{"formula": "Al2O3 (amorphous, 7.2 surface OH per nm²)", "case": "C atom (in C12H33N4Zr; bonded to 3 H and C; C-C 1.52 Å; one of 3 alike) of reacted Zr(NEtMe)4 (turned into C12H33N4Zr (with H from the slab, on O)), coverage 0.45 × 10¹⁴ cm⁻²", "xc": "r2SCAN on r2SCAN+rVV10 geometries", "remark": "one small patch, and a learned potential made the glass; the surface is metastable, as it has a lower form; other products may be lower", "C Bader charge (ground state) [e]": 0.10, "Bader atomic charge q(C) in the core-hole final state, hole charge counted [e]": -1.07, "ΔN_Bader of the adsorbate (core-hole state minus ground state, overestimates charge transfer)": 0.04, "difference between the highest and lowest initial-state C 1s shifts of like atoms [eV]": 0.15}
{"formula": "amorphous 1:1:4 indium-gallium-zinc oxide", "case": "O atom (bonded to 1 In, 1 Ga and 2 Zn; 2.32 Å from the defect) at an O vacancy holding one H (charge -1; as H on metal; the missing O was bonded to 2 Ga and 2 Zn; nearest metals Zn at 1.3 Å, Ga at 1.9 Å, Ga at 2.4 Å, Zn at 2.5 Å and Zn at 2.9 Å)", "xc": "HSE06 on r2SCAN geometries", "remark": "such values missed their lab check; a learned potential made the glass; metals trap two of the electrons, and in HSE06 such forms are almost never as stable as charge +1", "¹⁷O QCC (C_Q) [MHz]": -2.20}
{"formula": "bare Mo(110) surface", "case": "band of the antisymmetric deformation of CH3 bonded to Al (2 modes per cell) at the reacting site after the step AlHMe2 → AlMe2* + H*, computational cell 1.1 nm² in area", "xc": "r2SCAN+rVV10", "remark": "such values missed their lab check in r2SCAN+rVV10; the product may have lower forms", "harmonic vibrational frequency (intensity-weighted average) [1/cm]": 1427, "harmonic wavenumber ν̃ of the deuterated analogue (D instead of H) [1/cm]": 1033}
{"formula": "post-reactive complex in the gas-phase reaction of CuCl with HBr to give CuBr and HCl", "case": "S = 0", "xc": "r2SCAN-D4//ωB97X-D3(BJ)", "remark": "not checked against measurements", "enthalpy change from the free reactants at 298 K [kJ mol⁻¹]": -116.8}
{"formula": "amorphous 1:4:1 indium-gallium-zinc oxide", "case": "O atom (neighbours Ga at 1.81 Å (which has 4 O), In at 2.08 Å (5 O), In at 2.15 Å (6 O); 2.93 Å from the defect) at an O vacancy holding one H (charge -1; as H on metal; the missing O was bonded to 1 In, 2 Ga and 1 Zn; nearest metals Zn at 2.1 Å, In at 2.2 Å, Ga at 2.2 Å, Ga at 2.8 Å and Zn at 3.1 Å)", "xc": "LAK on r2SCAN geometries", "remark": "such values missed their lab check; a learned potential made the glass; it may ionize in a larger cell; metals trap two of the electrons, and in HSE06 such forms are almost never as stable as charge +1", "¹⁷O QCC (C_Q) [MHz]": 2.84, "asymmetry ηQ of the quadrupole coupling tensor": 0.72}
{"formula": "diffusion of the pair of substitutional C and a vacancy on Si sites in bulk tetragonal MoSi2", "xc": "PBEsol", "remark": "the same calculation in r2SCAN missed its lab check", "migration barrier Em [eV]": 1.55}
{"formula": "InGaZnO4 (amorphous, 6.9 surface OH per nm²)", "case": "surface Ga atom (bonded to 3 O, and to N of the adsorbate; 1.0 Å below the adsorbate-free surface's top heavy atom) beside the adsorbed product of the step O-H* + O-Zr(NMe2)3* → (O)2Zr(NMe2)2* + HNMe2 (earlier: Zr(NMe2)4 binds at O-H and loses NMe2 as HNMe2), coverage 0.86 × 10¹⁴ cm⁻²", "xc": "r2SCAN ΔSCF on r2SCAN+rVV10 geometries", "remark": "its lab check passed, but had no case like this; one small patch, and a learned potential made the glass; the surface is metastable, as it has a lower form; its calibration, in a metal, may not carry over; the product may have lower forms", "EB(Ga 2p3/2) (adsorbate-free surface E_vac = 0, calibrated to one experimental line) [eV]": 1122.09}
{"formula": "TS of the ligand exchange NbH2F3(g) + SiH4(g) → NbH3F2(g) + SiH3F(g)", "case": "singlet reaction channel", "xc": "ωB97X-D3(BJ)", "unsigned imaginary frequency νi [1/cm]": 194, "d(Nb–Si) of the additional bond between the reactants [Å]": 3.00, "Nb-Si Mayer bond order (extra bond between the reactants)": 0.27, "Hirshfeld partial charge summed over the first reactant's atoms [e]": 0.01}
{"formula": "zincblende ZnS", "case": "N_S, overall spin moment 0 μB when the defect charge is +1, 1 μB when it is 0", "xc": "HISS", "remark": "it has rearranged away from the named sites; a lower electronic state was found; such values missed their lab check", "vertical emission energy for radiative electron capture at charge state +1 [eV]": 0.08, "vertical photoionisation energy for hole release from charge state +1 [eV]": 3.84}
{"formula": "CH2OH adsorbed on the Ir(211) surface with 1.6 preadsorbed acetylacetonate ligands per nm²", "case": "1.82 nm² cell, acac: acetylacetonate", "xc": "optB88-vdW//rev-vdW-DF2", "remark": "the same calculation in rev-vdW-DF2 missed its lab check on clean surfaces; the layer has a lower arrangement that the search missed; the search may have missed a lower arrangement of the layer", "ΔEf (vs. CH4(g), H2O(g), H2(g)) [eV]": 0.27}
{"formula": "monoclinic HfO2", "sg": "P21/c", "case": "Zr on Hf's site next to interstitial O, charge +1, spin 1/2, about C1 symmetry, nucleus: Hf with 7 O at 2.05 to 2.26 Å, 3.22 Å from the atom with the most spin", "xc": "PBEsol on HSE06 geometries", "remark": "this charge is never the stable one; the isotropic part lacks core polarization", "isotropic component of the ¹⁷⁷Hf hyperfine tensor [MHz]": -5.30, "¹⁷⁷Hf anisotropic hyperfine parameter b (A∥ = a + 2b) [MHz]": 0.52}
{"formula": "amorphous ternary oxide containing gallium and zinc in a mole ratio of 2 to 1", "case": "Ga atom (with a share of the trapped electrons; neighbours O at 1.86, 1.88 and 1.90 Å; nearest metal Ga at 2.43 Å; 4.04 Å from the defect) at interstitial H (charge -1; as a hydroxyl; nearest metals Ga at 2.5 Å, Ga at 2.5 Å, Ga at 2.6 Å, Ga at 3.0 Å and Ga at 3.1 Å)", "xc": "r2SCAN ΔSCF", "remark": "not checked against measurements; a learned potential made the glass; metals trap two of the electrons; includes a lasting rearrangement of the glass; without the cell's charged background, about 0.2 eV higher per unit of positive charge", "core-electron binding energy shift ΔCEBE of Ga 2p from the Ga mean in the defect-free film [eV]": -0.47}